First-principles data

* MgPbSe2 (R3m), Bi substituting for Mg, 1 in 7: optB88-vdW (remark: doubtful: it includes the strain energy of another functional's geometry) substitution energy 2.52 eV
* CaCuO2 (P4/mmm), K substituting for Ca, 1 in 8: PET-OMAD-S (machine-learned potential) substitution energy 3.94 eV
* B5N3P2 (Imm2), boron-site zinc (next to 4 N), 1 of 35 replaced: optB86b-vdW (remark: doubtful: it includes the strain energy of another functional's geometry) substitution energy 1.15 eV
* Pt5Ni3Si8 (Pm), nickel-site cobalt (site 1 of 3), 1 of 6 replaced: DFT (PBEsol) (remark: doubtful) substitution energy -0.25 eV
* HgZn5S6 (P3m1), sulfur-site phosphorus (site 5 of 6), 1 of 24 replaced: r2SCAN meta-GGA substitution energy 2.44 eV
* Ti3C2Si MAX phase, silicon-site molybdenum, 1 of 8 replaced: DFT (PBEsol) substitution energy 2.65 eV
* Mg2Pd5P2 (P4/mmm), palladium-site gold (14-fold site), 1 of 20 replaced: r2SCAN-L (remark: doubtful: it includes the strain energy of another functional's geometry) substitution energy 0.29 eV
* Co2B (I4/mcm), boron-site fluorine, 1 of 8 replaced: HSE06 hybrid DFT (remark: doubtful: the cells may be in different spin or electronic states, so their differences needn't come from the stated change) substitution energy -0.56 eV
* In2NP (P3m1), phosphorus-site sulfur (site 1 of 2), 1 of 8 replaced: BEEF-vdW substitution energy -1.08 eV
* Ti4InBiN2 (P-6m2), nitrogen-site boron, 1 of 8 replaced: HSE06 hybrid DFT substitution energy 1.85 eV
* K2As3 (Fmmm), Rb substituting for K (8-fold site), 1 in 12: r2SCAN meta-GGA substitution energy 0.01 eV
* Ti8C5 (R-3m), titanium-site iridium (3-fold site), 1 of 16 replaced: MS1 (remark: doubtful: it includes the strain energy of another functional's geometry) substitution energy 1.07 eV
* AgCdAlTe3 (Cm), cadmium-site gallium, 1 of 6 replaced: DFT (PBEsol) substitution energy 0.94 eV
* Mg4Pt2Ag (R-3m), silver-site cadmium, 1 of 4 replaced: DFT (PBEsol) substitution energy 0.09 eV
* In5AlAs4Sb2 (P3m1), indium-site zinc (site 2 of 5), 1 of 15 replaced: r2SCAN meta-GGA substitution energy 0.51 eV
* Rb2MnSe2 (Ibam), Na substituting for Rb, 1 in 12: r2SCAN meta-GGA (remark: not the ground state) substitution energy 0.59 eV
* BaRhSbO6 (P312), rhodium-site osmium, 1 of 6 replaced: DFT (PBEsol) substitution energy -2.07 eV
* Fe5Al8 (I-43m), Sn substituting for Al (11-fold site), 1 in 16: DFT (PBEsol) substitution energy 1.26 eV
* tetradymite-type Bi2Te2Se (R-3m), Cd substituting for Bi, 1 in 14: HSE06+D3(BJ) (remark: doubtful: it includes the strain energy of another functional's geometry) substitution energy 0.46 eV
* chalcopyrite AgInS2, indium-site selenium, 1 of 8 replaced: r2SCAN meta-GGA substitution energy 3.86 eV
* Ga2Te5 (I4/m), tellurium-site magnesium (4-fold site), 1 of 40 replaced: HSE06 hybrid DFT substitution energy -1.53 eV
* L12 AuCu3 (Pm-3m), Ga substituting for Cu, 1 in 24: r2SCAN+rVV10+SOC (remark: doubtful: it includes the strain energy of another functional's geometry) substitution energy -0.29 eV
* K2NiF4-type Ca2SiO4, calcium-site tungsten, 1 of 10 replaced: BEEF-vdW (remark: doubtful: it includes the strain energy of another functional's geometry) substitution energy 9.43 eV
* L10 VRh, rhodium-site cobalt, 1 of 16 replaced: r2SCAN meta-GGA substitution energy 0.81 eV
* Ga5Al2P3As4 (P1), aluminum-site germanium (next to 4 As), 1 of 4 replaced: r2SCAN meta-GGA (remark: doubtful) substitution energy 2.10 eV
* HfNi2Si2 (I4/mmm), Mo substituting for Ni, 1 in 10: DFT (PBEsol) substitution energy 1.98 eV
* Nb2Fe3Co (R-3m), cobalt-site nickel, 1 of 4 replaced: HSE06 hybrid DFT substitution energy 0.06 eV
* Rh4CuZnGa2 (P4/mmm), Pt substituting for Cu, 1 in 4: HSE06 hybrid DFT substitution energy 0.64 eV
* SnGaF5 (C2/c), tin-site gold, 1 of 4 replaced: r2SCAN meta-GGA (remark: doubtful: it includes the strain energy of another functional's geometry) substitution energy 5.00 eV
* SiTe (R-3m), silicon-site aluminum, 1 of 14 replaced: HSE06 hybrid DFT (remark: doubtful: it includes the strain energy of another functional's geometry) substitution energy -0.87 eV
* InGaAlSb3 (Amm2), aluminum-site germanium, 1 of 4 replaced: r2SCAN+rVV10 substitution energy 0.35 eV
* Zr5Cu2Al (C2/m), aluminum-site gallium, 1 of 4 replaced: DFT (PBEsol) (remark: doubtful: it relaxed to a cell whose proportions differ from the given one's by over 8%) substitution energy -0.20 eV